Computed values

crystal, symmetry, system, functional, result
MgSi30As34, "C2/m, monoclinic", -, "a learned potential, on slabs that it relaxed and DFT didn't", "⟨γ⟩_Wulff (MLIP-relaxed slabs, not DFT-relaxed) 0.41 J/m^2; surface area share of the dominant form in the equilibrium morphology (slabs relaxed by ML potential, not DFT) 34 %; flatness of the Wulff construction from slabs optimized with a machine-learned interatomic potential and not with DFT 1.82; Wulff shape elongation (MLIP-relaxed slabs, no DFT relaxation) 2.55; sphericity Ψ of the Wulff construction from slabs optimized with a machine-learned interatomic potential and not with DFT 0.69"
hafnium gallium carbide (Hf4GaC3), "R-3m, rhombohedral", -, "a learned potential, on slabs that it relaxed and DFT didn't", "⟨γ⟩_Wulff (MLIP-relaxed slabs, not DFT-relaxed) 2.08 J/m^2; surface area share of the dominant form in the equilibrium morphology (slabs relaxed by ML potential, not DFT) 79 %; flatness of the Wulff construction from slabs optimized with a machine-learned interatomic potential and not with DFT 1.05; Wulff shape elongation (MLIP-relaxed slabs, no DFT relaxation) 1; sphericity Ψ of the Wulff construction from slabs optimized with a machine-learned interatomic potential and not with DFT 0.85"
TiTe, P-6m2, face: (0 0 1), "a learned potential, on slabs that it relaxed and DFT didn't", "⟨γ⟩_Wulff (MLIP-relaxed slabs, not DFT-relaxed) 0.97 J/m^2; surface area share of the dominant form in the equilibrium morphology (slabs relaxed by ML potential, not DFT) 52 %; flatness of the Wulff construction from slabs optimized with a machine-learned interatomic potential and not with DFT 1; Wulff shape elongation (MLIP-relaxed slabs, no DFT relaxation) 1.57; sphericity Ψ of the Wulff construction from slabs optimized with a machine-learned interatomic potential and not with DFT 0.94; Wulff area fraction of {001} from slabs relaxed with a machine-learned potential and not with DFT 0.00 %"
strontium tantalum oxide (Sr2Ta2O7), "Cmc21, orthorhombic", -, "a learned potential, on slabs that it relaxed and DFT didn't", "⟨γ⟩_Wulff (MLIP-relaxed slabs, not DFT-relaxed) 1.03 J/m^2; surface area share of the dominant form in the equilibrium morphology (slabs relaxed by ML potential, not DFT) 43 %; flatness of the Wulff construction from slabs optimized with a machine-learned interatomic potential and not with DFT 1.9; Wulff shape elongation (MLIP-relaxed slabs, no DFT relaxation) 1.18; sphericity Ψ of the Wulff construction from slabs optimized with a machine-learned interatomic potential and not with DFT 0.84"
rhodium tungsten oxide (Rh2WO6), "I4/m, tetragonal", -, "a learned potential, on slabs that it relaxed and DFT didn't", "⟨γ⟩_Wulff (MLIP-relaxed slabs, not DFT-relaxed) 1.11 J/m^2; surface area share of the dominant form in the equilibrium morphology (slabs relaxed by ML potential, not DFT) 37 %; flatness of the Wulff construction from slabs optimized with a machine-learned interatomic potential and not with DFT 1; Wulff shape elongation (MLIP-relaxed slabs, no DFT relaxation) 1.6; sphericity Ψ of the Wulff construction from slabs optimized with a machine-learned interatomic potential and not with DFT 0.92"
barium zirconium tantalum oxide (Ba8Zr3Ta4O24), "Cmmm, orthorhombic", -, "a learned potential, on slabs that it relaxed and DFT didn't", "⟨γ⟩_Wulff (MLIP-relaxed slabs, not DFT-relaxed) 1.32 J/m^2; surface area share of the dominant form in the equilibrium morphology (slabs relaxed by ML potential, not DFT) 38 %; flatness of the Wulff construction from slabs optimized with a machine-learned interatomic potential and not with DFT 1.02; Wulff shape elongation (MLIP-relaxed slabs, no DFT relaxation) 1.11; sphericity Ψ of the Wulff construction from slabs optimized with a machine-learned interatomic potential and not with DFT 0.94"
bismuth nickel oxide (Bi2Ni6O9), "P-3, trigonal", -, "a learned potential, on slabs that it relaxed and DFT didn't", "⟨γ⟩_Wulff (MLIP-relaxed slabs, not DFT-relaxed) 0.31 J/m^2; surface area share of the dominant form in the equilibrium morphology (slabs relaxed by ML potential, not DFT) 78 %; flatness of the Wulff construction from slabs optimized with a machine-learned interatomic potential and not with DFT 6.44; Wulff shape elongation (MLIP-relaxed slabs, no DFT relaxation) 1; sphericity Ψ of the Wulff construction from slabs optimized with a machine-learned interatomic potential and not with DFT 0.54"
kieserite-type MgSeO4·H2O, -, -, "a learned potential, on slabs that it relaxed and DFT didn't", "⟨γ⟩_Wulff (MLIP-relaxed slabs, not DFT-relaxed) 0.60 J/m^2; surface area share of the dominant form in the equilibrium morphology (slabs relaxed by ML potential, not DFT) 37 %; flatness of the Wulff construction from slabs optimized with a machine-learned interatomic potential and not with DFT 1.26; Wulff shape elongation (MLIP-relaxed slabs, no DFT relaxation) 1.13; sphericity Ψ of the Wulff construction from slabs optimized with a machine-learned interatomic potential and not with DFT 0.89"
Be2B2O5, "C2/c, monoclinic", -, "a learned potential, on slabs that it relaxed and DFT didn't", "⟨γ⟩_Wulff (MLIP-relaxed slabs, not DFT-relaxed) 0.65 J/m^2; surface area share of the dominant form in the equilibrium morphology (slabs relaxed by ML potential, not DFT) 53 %; flatness of the Wulff construction from slabs optimized with a machine-learned interatomic potential and not with DFT 2.21; Wulff shape elongation (MLIP-relaxed slabs, no DFT relaxation) 1.21; sphericity Ψ of the Wulff construction from slabs optimized with a machine-learned interatomic potential and not with DFT 0.77"
SnZnCuAgO4, "I-4, tetragonal", face: (0 0 1), "a learned potential, on slabs that it relaxed and DFT didn't", "⟨γ⟩_Wulff (MLIP-relaxed slabs, not DFT-relaxed) 0.73 J/m^2; surface area share of the dominant form in the equilibrium morphology (slabs relaxed by ML potential, not DFT) 69 %; flatness of the Wulff construction from slabs optimized with a machine-learned interatomic potential and not with DFT 1.01; Wulff shape elongation (MLIP-relaxed slabs, no DFT relaxation) 1; sphericity Ψ of the Wulff construction from slabs optimized with a machine-learned interatomic potential and not with DFT 0.92; Wulff area fraction of {001} from slabs relaxed with a machine-learned potential and not with DFT 1 %"
calcium silicide (CaSi2), "P63/mmc, hexagonal", face: (0 0 1), "a learned potential, on slabs that it relaxed and DFT didn't", "⟨γ⟩_Wulff (MLIP-relaxed slabs, not DFT-relaxed) 0.63 J/m^2; surface area share of the dominant form in the equilibrium morphology (slabs relaxed by ML potential, not DFT) 80 %; flatness of the Wulff construction from slabs optimized with a machine-learned interatomic potential and not with DFT 1; Wulff shape elongation (MLIP-relaxed slabs, no DFT relaxation) 1.13; sphericity Ψ of the Wulff construction from slabs optimized with a machine-learned interatomic potential and not with DFT 0.93; Wulff area fraction of {001} from slabs relaxed with a machine-learned potential and not with DFT 0.00 %"
bismuth niobium selenide (Bi6Nb5Se16), "Cm, monoclinic", -, "a learned potential, on slabs that it relaxed and DFT didn't", "⟨γ⟩_Wulff (MLIP-relaxed slabs, not DFT-relaxed) 0.70 J/m^2; surface area share of the dominant form in the equilibrium morphology (slabs relaxed by ML potential, not DFT) 30 %; flatness of the Wulff construction from slabs optimized with a machine-learned interatomic potential and not with DFT 1.67; Wulff shape elongation (MLIP-relaxed slabs, no DFT relaxation) 1.06; sphericity Ψ of the Wulff construction from slabs optimized with a machine-learned interatomic potential and not with DFT 0.91"
aluminum tin selenide (Al2SnSe4), "Cccm, orthorhombic", -, "a learned potential, on slabs that it relaxed and DFT didn't", "⟨γ⟩_Wulff (MLIP-relaxed slabs, not DFT-relaxed) 0.34 J/m^2; surface area share of the dominant form in the equilibrium morphology (slabs relaxed by ML potential, not DFT) 27 %; flatness of the Wulff construction from slabs optimized with a machine-learned interatomic potential and not with DFT 1.04; Wulff shape elongation (MLIP-relaxed slabs, no DFT relaxation) 2.2; sphericity Ψ of the Wulff construction from slabs optimized with a machine-learned interatomic potential and not with DFT 0.85"
lanthanum palladium silicide (LaPd5Si), "P4/mmm, tetragonal", -, "a learned potential, on slabs that it relaxed and DFT didn't", "⟨γ⟩_Wulff (MLIP-relaxed slabs, not DFT-relaxed) 1.71 J/m^2; surface area share of the dominant form in the equilibrium morphology (slabs relaxed by ML potential, not DFT) 33 %; flatness of the Wulff construction from slabs optimized with a machine-learned interatomic potential and not with DFT 1; Wulff shape elongation (MLIP-relaxed slabs, no DFT relaxation) 1.01; sphericity Ψ of the Wulff construction from slabs optimized with a machine-learned interatomic potential and not with DFT 0.97"
lithium indium iodide (LiInI3), "R-3, rhombohedral", -, "a learned potential, on slabs that it relaxed and DFT didn't", "⟨γ⟩_Wulff (MLIP-relaxed slabs, not DFT-relaxed) 0.07 J/m^2; surface area share of the dominant form in the equilibrium morphology (slabs relaxed by ML potential, not DFT) 95 %; flatness of the Wulff construction from slabs optimized with a machine-learned interatomic potential and not with DFT 1; Wulff shape elongation (MLIP-relaxed slabs, no DFT relaxation) 1.12; sphericity Ψ of the Wulff construction from slabs optimized with a machine-learned interatomic potential and not with DFT 0.82"
KBC7, "Pmmm, orthorhombic", -, "a learned potential, on slabs that it relaxed and DFT didn't", "⟨γ⟩_Wulff (MLIP-relaxed slabs, not DFT-relaxed) 0.99 J/m^2; surface area share of the dominant form in the equilibrium morphology (slabs relaxed by ML potential, not DFT) 67 %; flatness of the Wulff construction from slabs optimized with a machine-learned interatomic potential and not with DFT 5.88; Wulff shape elongation (MLIP-relaxed slabs, no DFT relaxation) 1.03; sphericity Ψ of the Wulff construction from slabs optimized with a machine-learned interatomic potential and not with DFT 0.59"
Ni2ScB2C, "I4/mmm, tetragonal", face: (0 0 1), "a learned potential, on slabs that it relaxed and DFT didn't", "⟨γ⟩_Wulff (MLIP-relaxed slabs, not DFT-relaxed) 2.20 J/m^2; surface area share of the dominant form in the equilibrium morphology (slabs relaxed by ML potential, not DFT) 67 %; flatness of the Wulff construction from slabs optimized with a machine-learned interatomic potential and not with DFT 1; Wulff shape elongation (MLIP-relaxed slabs, no DFT relaxation) 1.12; sphericity Ψ of the Wulff construction from slabs optimized with a machine-learned interatomic potential and not with DFT 0.93; Wulff area fraction of {001} from slabs relaxed with a machine-learned potential and not with DFT 3 %"
Cs2Cu2HgSeS2, Cmcm, -, "a learned potential, on slabs that it relaxed and DFT didn't", "⟨γ⟩_Wulff (MLIP-relaxed slabs, not DFT-relaxed) 0.21 J/m^2; surface area share of the dominant form in the equilibrium morphology (slabs relaxed by ML potential, not DFT) 35 %; flatness of the Wulff construction from slabs optimized with a machine-learned interatomic potential and not with DFT 1.02; Wulff shape elongation (MLIP-relaxed slabs, no DFT relaxation) 1.29; sphericity Ψ of the Wulff construction from slabs optimized with a machine-learned interatomic potential and not with DFT 0.92"
calcium cobalt germanide (CaCoGe), "P4/nmm, tetragonal", -, "a learned potential, on slabs that it relaxed and DFT didn't", "⟨γ⟩_Wulff (MLIP-relaxed slabs, not DFT-relaxed) 0.96 J/m^2; surface area share of the dominant form in the equilibrium morphology (slabs relaxed by ML potential, not DFT) 43 %; flatness of the Wulff construction from slabs optimized with a machine-learned interatomic potential and not with DFT 1.91; Wulff shape elongation (MLIP-relaxed slabs, no DFT relaxation) 1; sphericity Ψ of the Wulff construction from slabs optimized with a machine-learned interatomic potential and not with DFT 0.86"
Ga2Cu2La4Si2BrF, "R3m, rhombohedral", -, "a learned potential, on slabs that it relaxed and DFT didn't", "⟨γ⟩_Wulff (MLIP-relaxed slabs, not DFT-relaxed) 0.62 J/m^2; surface area share of the dominant form in the equilibrium morphology (slabs relaxed by ML potential, not DFT) 65 %; flatness of the Wulff construction from slabs optimized with a machine-learned interatomic potential and not with DFT 3.66; Wulff shape elongation (MLIP-relaxed slabs, no DFT relaxation) 1; sphericity Ψ of the Wulff construction from slabs optimized with a machine-learned interatomic potential and not with DFT 0.69"
iron arsenide (Fe5As4), "I4/m, tetragonal", -, "a learned potential, on slabs that it relaxed and DFT didn't", "⟨γ⟩_Wulff (MLIP-relaxed slabs, not DFT-relaxed) 1.05 J/m^2; surface area share of the dominant form in the equilibrium morphology (slabs relaxed by ML potential, not DFT) 54 %; flatness of the Wulff construction from slabs optimized with a machine-learned interatomic potential and not with DFT 1; Wulff shape elongation (MLIP-relaxed slabs, no DFT relaxation) 1.44; sphericity Ψ of the Wulff construction from slabs optimized with a machine-learned interatomic potential and not with DFT 0.89"
V13Cs3O28F12, "I-43m, cubic", -, "a learned potential, on slabs that it relaxed and DFT didn't", "⟨γ⟩_Wulff (MLIP-relaxed slabs, not DFT-relaxed) 0.18 J/m^2; surface area share of the dominant form in the equilibrium morphology (slabs relaxed by ML potential, not DFT) 84 %; flatness of the Wulff construction from slabs optimized with a machine-learned interatomic potential and not with DFT 1; Wulff shape elongation (MLIP-relaxed slabs, no DFT relaxation) 1; sphericity Ψ of the Wulff construction from slabs optimized with a machine-learned interatomic potential and not with DFT 0.87"
barium iron germanide (BaFe10Ge5), "P4/m, tetragonal", -, "a learned potential, on slabs that it relaxed and DFT didn't", "⟨γ⟩_Wulff (MLIP-relaxed slabs, not DFT-relaxed) 1.56 J/m^2; surface area share of the dominant form in the equilibrium morphology (slabs relaxed by ML potential, not DFT) 30 %; flatness of the Wulff construction from slabs optimized with a machine-learned interatomic potential and not with DFT 1; Wulff shape elongation (MLIP-relaxed slabs, no DFT relaxation) 1.09; sphericity Ψ of the Wulff construction from slabs optimized with a machine-learned interatomic potential and not with DFT 0.95"
Zr7Se2S12, P-3, -, "a learned potential, on slabs that it relaxed and DFT didn't", "⟨γ⟩_Wulff (MLIP-relaxed slabs, not DFT-relaxed) 0.41 J/m^2; surface area share of the dominant form in the equilibrium morphology (slabs relaxed by ML potential, not DFT) 59 %; flatness of the Wulff construction from slabs optimized with a machine-learned interatomic potential and not with DFT 3.73; Wulff shape elongation (MLIP-relaxed slabs, no DFT relaxation) 1; sphericity Ψ of the Wulff construction from slabs optimized with a machine-learned interatomic potential and not with DFT 0.72"
TiKON, "P4/nmm, tetragonal", face: (0 0 1), "a learned potential, on slabs that it relaxed and DFT didn't", "⟨γ⟩_Wulff (MLIP-relaxed slabs, not DFT-relaxed) 0.59 J/m^2; surface area share of the dominant form in the equilibrium morphology (slabs relaxed by ML potential, not DFT) 64 %; flatness of the Wulff construction from slabs optimized with a machine-learned interatomic potential and not with DFT 3.27; Wulff shape elongation (MLIP-relaxed slabs, no DFT relaxation) 1; sphericity Ψ of the Wulff construction from slabs optimized with a machine-learned interatomic potential and not with DFT 0.70; Wulff area fraction of {001} from slabs relaxed with a machine-learned potential and not with DFT 64 %"
aluminum hafnium telluride (AlHfTe), "P4/nmm, tetragonal", -, "a learned potential, on slabs that it relaxed and DFT didn't", "⟨γ⟩_Wulff (MLIP-relaxed slabs, not DFT-relaxed) 0.91 J/m^2; surface area share of the dominant form in the equilibrium morphology (slabs relaxed by ML potential, not DFT) 44 %; flatness of the Wulff construction from slabs optimized with a machine-learned interatomic potential and not with DFT 2.1; Wulff shape elongation (MLIP-relaxed slabs, no DFT relaxation) 1; sphericity Ψ of the Wulff construction from slabs optimized with a machine-learned interatomic potential and not with DFT 0.85"
titanium mercury oxide (Ti6Hg2O3), "P-3m1, trigonal", -, "a learned potential, on slabs that it relaxed and DFT didn't", "⟨γ⟩_Wulff (MLIP-relaxed slabs, not DFT-relaxed) 1.39 J/m^2; surface area share of the dominant form in the equilibrium morphology (slabs relaxed by ML potential, not DFT) 52 %; flatness of the Wulff construction from slabs optimized with a machine-learned interatomic potential and not with DFT 1.49; Wulff shape elongation (MLIP-relaxed slabs, no DFT relaxation) 1; sphericity Ψ of the Wulff construction from slabs optimized with a machine-learned interatomic potential and not with DFT 0.85"
VNiB, Pnma, -, "a learned potential, on slabs that it relaxed and DFT didn't", "⟨γ⟩_Wulff (MLIP-relaxed slabs, not DFT-relaxed) 3.47 J/m^2; surface area share of the dominant form in the equilibrium morphology (slabs relaxed by ML potential, not DFT) 29 %; flatness of the Wulff construction from slabs optimized with a machine-learned interatomic potential and not with DFT 1.01; Wulff shape elongation (MLIP-relaxed slabs, no DFT relaxation) 1.02; sphericity Ψ of the Wulff construction from slabs optimized with a machine-learned interatomic potential and not with DFT 0.96"
Sn2AlTi9CsSb4, "P-6m2, hexagonal", -, "a learned potential, on slabs that it relaxed and DFT didn't", "⟨γ⟩_Wulff (MLIP-relaxed slabs, not DFT-relaxed) 0.58 J/m^2; surface area share of the dominant form in the equilibrium morphology (slabs relaxed by ML potential, not DFT) 69 %; flatness of the Wulff construction from slabs optimized with a machine-learned interatomic potential and not with DFT 4.37; Wulff shape elongation (MLIP-relaxed slabs, no DFT relaxation) 1; sphericity Ψ of the Wulff construction from slabs optimized with a machine-learned interatomic potential and not with DFT 0.66"
SnZrSeS2, "Pnma, orthorhombic", -, "a learned potential, on slabs that it relaxed and DFT didn't", "⟨γ⟩_Wulff (MLIP-relaxed slabs, not DFT-relaxed) 0.33 J/m^2; surface area share of the dominant form in the equilibrium morphology (slabs relaxed by ML potential, not DFT) 40 %; flatness of the Wulff construction from slabs optimized with a machine-learned interatomic potential and not with DFT 1.28; Wulff shape elongation (MLIP-relaxed slabs, no DFT relaxation) 2.34; sphericity Ψ of the Wulff construction from slabs optimized with a machine-learned interatomic potential and not with DFT 0.81"
CsInAs, Immm, -, "a learned potential, on slabs that it relaxed and DFT didn't", "⟨γ⟩_Wulff (MLIP-relaxed slabs, not DFT-relaxed) 0.32 J/m^2; surface area share of the dominant form in the equilibrium morphology (slabs relaxed by ML potential, not DFT) 40 %; flatness of the Wulff construction from slabs optimized with a machine-learned interatomic potential and not with DFT 1.63; Wulff shape elongation (MLIP-relaxed slabs, no DFT relaxation) 1.33; sphericity Ψ of the Wulff construction from slabs optimized with a machine-learned interatomic potential and not with DFT 0.86"
Sn4Sb3, R-3m, -, "a learned potential, on slabs that it relaxed and DFT didn't", "⟨γ⟩_Wulff (MLIP-relaxed slabs, not DFT-relaxed) 0.59 J/m^2; surface area share of the dominant form in the equilibrium morphology (slabs relaxed by ML potential, not DFT) 37 %; flatness of the Wulff construction from slabs optimized with a machine-learned interatomic potential and not with DFT 1.08; Wulff shape elongation (MLIP-relaxed slabs, no DFT relaxation) 1; sphericity Ψ of the Wulff construction from slabs optimized with a machine-learned interatomic potential and not with DFT 0.95"